DFT results

fluorinated monoclinic HfO2(-111) surface with 18.3 F atoms per nm², recoil ejection of HfF from the surface, kick along the outward surface normal applied to HfF as a unit, bridging ligands included, 4 Hf-O, 3 Hf-F and 1 F-Hf surface bonds, Hf 2.72 Å beneath the topmost atom, 1.31 nm² supercell, T = 0 K | r2SCAN molecular dynamics (remark: not checked against measurements; may be off, as the trajectory didn't conserve energy well; it probably has to squeeze past another atom; the threshold for a recoil of one of its atoms alone could be quite different) | ejection threshold energy, Hf leaving as HfF2O 21.7 eV
hydrogen-terminated silicon (100)-(2×1) with singly capped dimer atoms and 3.4 × 10¹⁴ cm⁻² of iodine in place of hydrogen, recoil ejection of I from the surface, PKA: outermost I with 1 I–Si bond to the surface, direction: outward normal, cell: 1.18 nm², temperature: 0 K | r2SCAN molecular dynamics (remark: this method missed its lab check on differences between elements' cohesive energies) | recoil energy at the ejection threshold 4.19 eV | ratio of the threshold recoil energy Tth to the fixed-atom removal energy E_rem 1.37